At the DFT-r2SCAN level, a Zn atom (bonded to 4 O at 1.91 to 2.11 Å) in amorphous Ga-Zn oxide (Ga:Zn = 1:2) (defect-free, quenched sample 4) (remark: such values missed their lab check; a learned potential made the glass) shows a nuclear quadrupole coupling constant C_Q of ⁶⁷Zn of 24.3 MHz and an asymmetry parameter η of the electric field gradient tensor of 0.61.